DFT results

At the DFT-PBEsol level, Pb2CuO4 [I4/mmm] shows a computed electronic band gap of 0.00 eV. At the PET-OMAD-S+D3(BJ) (machine-learned potential) level, Sc2SnSe5 [P-1] (remark: without LO-TO splitting) shows a highest Γ-point phonon frequency of 273 cm⁻¹. At the PET-OMAD-S (machine-learned potential) level, KInO2 [P63/mmc] shows a c44 of 36.46 GPa, a polycrystalline Poisson's ratio ν (Hill average) of 0.277, a longitudinal sound speed in the polycrystalline material of 5.386 km/s, a transverse elastic wave velocity in the polycrystal of 2.989 km/s and a Debye temperature (elastic) of 407.5 K. According to PET-OMat-S (machine-learned potential), ordered ZrNbSn0.75Ge0.25 [Amm2] has a G_VRH of 45.35 GPa, a Young's modulus E in the Hill approximation of 121.6 GPa, a highest Γ-point phonon frequency of the simulation cell of 248.4 cm⁻¹, a polycrystalline Poisson's ratio ν (Hill average) of 0.341, a longitudinal sound speed in the polycrystalline material of 4.925 km/s and a transverse elastic wave velocity in the polycrystal of 2.420 km/s. According to DFT-r2SCAN, AuInTe2 [I-42d] has a heat of formation of -0.30 eV per atom. At the PET-OMat-S (machine-learned potential) level, HfTiGe [Ima2] shows an average volume per atom of 18.0 Å3/atom. According to r²SCAN+rVV10, Hf3NbC4 [Cmmm] has a heat of formation of -1.09 eV per atom. According to SevenNet-0 (machine-learned potential), titanium nitride (TiN) [P-62m] (on the lattice of TiO) (remark: without LO-TO splitting) has a highest Γ-point phonon frequency of 577 cm⁻¹. At the DFT-PBEsol level, AlPOTeSe2 [P1] shows a CBM effective mass of 0.87 m_e. At the PET-OMAD-S (machine-learned potential) level, Na2Li [Cmcm] shows an average volume per atom of 30.9 Å3/atom. At the AM05 level, CdZn2STe2 [I-4m2] shows a computed E_g^dir of 0.752 eV. According to sX-LDA, Xe [P63/mmc] (remark: without LO-TO splitting) has a highest Γ-point phonon frequency of 49 cm⁻¹. At the DFT-r2SCAN level, WPtCu [P-6m2] (on the lattice of NbPtCu) shows a DOS within ~0.2 eV of E_F of 0.394 states/eV per atom, a mean carrier speed at the Fermi energy of 5.806 10⁵ m/s, a direction-averaged ω_p of 5.349 eV, a basal-plane Drude plasma energy ħω_p of 4.153 eV, a Drude ħω_p (c-axis component) of 7.166 eV and a direction-averaged resistivity scaling figure of merit (ρ_0λ) of 11.54 10⁻¹⁶ Ω m². According to BEEF-vdW, LaCd2 [P6/mmm] has an average volume per atom of 27.8 Å3/atom. At the r²SCAN+rVV10 level, MnCuZn6 [P4/mmm] (+1% biaxial strain in the (001) plane) shows a magnetic moment of 0.42 Bohr magnetons per atom. At the DFT-HSE06 level, WRu3 [P63/mmc] shows a DOS within ~0.2 eV of E_F of 0.852 states/eV per atom.